Computed values

Calculations on the gas-phase dissociative ionization e⁻ + MePO3H2 → CH2P(O)(OH)2⁺ (rearranged) + H + 2 e⁻ (parent molecule: methylphosphonic acid) with r2SCAN-D4//ωB97X-D3(BJ) (remark: not checked against measurements) yield a thermochemical threshold energy at 0 K of 12.51 eV.
With transition-state theory on optB88-vdW//r2SCAN+rVV10, we obtain for Mo(CO)6 adsorbed on a full inhibitor layer of methanesulfonic acid (bound by MeSO3H + OH* → CH3SO3* + H2O; 3.4 per nm²) on amorphous SiO2 surface with an OH density of 4.1 nm⁻² (1.45 nm² periodic slab model) (remark: not checked against measurements; one patch of a glass that a learned potential made; the slab has a lower form; with estimated vibrations) a Arrhenius activation energy of molecular desorption (250 °C) of 0.67 eV, a log10 of the rate constant of molecular desorption in s⁻¹ (150 °C) of 8.4, a log10 of the rate constant of molecular desorption in s⁻¹ (250 °C) of 10.0 and a log10 of the rate constant of molecular desorption in s⁻¹ (350 °C) of 11.0.
Calculations on the reaction H* + Cl* → HCl(g) (recombinative desorption) at the two atoms of one dimer (Ge-H and Sn-Cl) on otherwise clean Ge(001)-(2×1) surface (2.56 nm² simulation cell) with r2SCAN+rVV10 (remark: not checked against measurements; the reference surface relaxed to a lower form) yield a reaction energy (to the separated products) of 1.79 eV, a reaction energy (to the adsorbed products, before desorption) of 1.55 eV and a desorption energy of the gaseous product of 0.24 eV.
With ωB97M-V//ωB97X-D3(BJ), we obtain for SnF2I → SnF2 + I (gas phase) (remark: not checked against measurements) a bond dissociation energy at 0 K of 0.44 eV.